LAK gives tetragonal ordered Hf₀.₂₅Zr₀.₂₅Ti₀.₅PdCuAl (I4̄2m) a calculated band gap of 0.00 eV.

DFT-HSE06 predicts that the (110) surface of TaNb2Mn3 (P4/mmm) (4.3 Å film) has a calculated band gap of 0.00 eV.

DFT-HSE06 gives monoclinic Ni₃In₄(001) (C2/m) (film thickness 4.9 Å) a calculated band gap of 0.00 eV.

HSE12s gives Ga4Al2PAs5 (R3) a calculated band gap of 1.72 eV.

DFT-PBEsol gives the (110) surface of Zr2PdGa (P4/mmm) (4.3 Å film) a calculated band gap of 0.00 eV.

PBEsol+D3(BJ) gives a (010) film of Mg₃Ga₂Al (approximately 7 Å in thickness, {001}-oriented with respect to the parent tetragonal axes) a calculated band gap of 0.00 eV.

DFT-HSE06 predicts that monoclinic ordered Sn₀.₅GeSi₁.₅N₄ (Cc) has a calculated band gap of 4.33 eV.

sX-LDA predicts that tetragonal Li₄UO₅(110) (I4/m) (film thickness 4.7 Å) has a calculated band gap of 3.75 eV.

DFT-HSE06 gives cubic MgScRhPt (F4̄3m) a calculated band gap of 0.00 eV.

DFT (LDA) gives orthorhombic Rh₄Cu₂Ag₃ (Immm) a calculated band gap of 0.00 eV.

r2SCAN+rVV10 predicts that the (110) surface of MoMnAs (F-43m) (9.9 Å film) (remark: doubtful) has a calculated band gap of 0.00 eV.

HISS gives the (110) surface of NaBH3 (P-1) (11.2 Å film) a calculated band gap of 5.59 eV.